layered hexagonal (held flat) Al0.75Sc0.25N with Gd on 12.5% of the cation sites, stress-free, one quasi-random Al30Sc12Gd6N48 cell by r2SCAN+rVV10 (remark: not checked against measurements) => energy relative to the wurtzite phase 135.1 meV per formula unit
a-Si₃N₄ with 4.3 NH₂/nm² and 4.3 NH/nm², reaction N-H* + MoO2Cl2 → N-MoO2Cl* + HCl at a full inhibitor layer of acetic acid (bound by AcOH + NH2* → C2H3O2* + NH3; 4.3 per nm²), less one molecule per cell,, 1.16 nm² periodic slab, gas held at 10 Pa by transition-state theory on HSE06-D3(BJ)//r2SCAN+rVV10 (remark: not checked against measurements; its edge-sharing tetrahedra may be unusually reactive; one patch of a glass that a learned potential made; the slab has a lower form; with estimated vibrations) => log10 of the net rate per site in s⁻¹, ignoring competing reactions (250 °C) 1.6, log10 of the net rate per site in s⁻¹, ignoring competing reactions (400 °C) 1.3, log10 of the net rate per site in s⁻¹, ignoring competing reactions (550 °C) 1.0
gas-phase reaction Si(OCH3)3(CH2CH2CH3) + SiH3NHSiH3 → Si(OCH3)2(N(SiH3)2)(CH2CH2CH3) + CH3OH, second reactant: a molecular model of an imide bridge; surface modeled: silicon nitride by ωB97X-D3(BJ) => activation entropy at 298 K and 1 bar (from separated reactants, singlet path) -230.2 J/(mol K), zero-point contribution to the activation enthalpy (from separated reactants, singlet path) 1.9 kJ/mol
initially bare α-MoO₃(010) with 7.0 × 10¹⁴ O atoms/cm² each replaced by 2 F, 1.29 nm² surface cell by r2SCAN+rVV10 (remark: a rebuilt layer, which a real surface needn't reach; the slab may be too thin) => mean Bader charge before the modification (lifted surface Mo bonded to 3 F of the added atoms) 2.80 e, mean Bader charge after the modification (lifted surface Mo bonded to 3 F of the added atoms) 2.88 e, mean length of the intact back bonds to O before the modification (lifted surface Mo bonded to 3 F of the added atoms) 2.180 Å, mean length of the intact back bonds to O after the modification (lifted surface Mo bonded to 3 F of the added atoms) 1.743 Å
loss of one H atom from adsorbed CHCHCHCHCHO to the Ni(111) surface, leaving CCHCHCHCHO* and H* by rev-vdW-DF2 (remark: this method missed its lab check) => activation barrier from the adsorbed reactant 0.63 eV
HO₂⁻ oxidation of the silicon–hydrogen bond of SiHF₂-H in aqueous medium, 3 extra explicit H2O, [etchant] = 1 M, multistep oxidation pathway by ωB97M-V/C-PCM//B3LYP-D4 (remark: this method missed its lab check) => Gibbs energy of the reactant complex relative to the separated reactants (25 °C) 24.4 kJ/mol, Gibbs energy of the first intermediate relative to the separated reactants (adduct, 25 °C) -63.3 kJ/mol, Gibbs energy of the second intermediate relative to the separated reactants (adduct, 25 °C) 8.0 kJ/mol, Gibbs energy of the third transition state relative to the separated reactants (Si-O forms and Si-O breaks, 25 °C) 24.5 kJ/mol, Gibbs energy of the third intermediate relative to the separated reactants (adduct, 25 °C) 0.2 kJ/mol, Gibbs energy of the fourth transition state relative to the separated reactants (4 H transfers, 25 °C) 14.3 kJ/mol
cubic titanium monocarbide (Fm3̄m), Ni interstitial defect (Niᵢ) by RPBE on r2SCAN geometries (remark: not checked against measurements) => solution energy (against bulk Ni) 4.90 eV
the gas-phase reaction TiF3(OH) → TiF3 + OH by a collision-limit estimate on PBE0-D3(BJ) (remark: not checked against measurements) => log10 of an upper bound on the high-pressure rate constant in s⁻¹ (200 °C) -30.6, log10 of an upper bound on the high-pressure rate constant in s⁻¹ (300 °C) -22.3, log10 of an upper bound on the high-pressure rate constant in s⁻¹ (400 °C) -16.5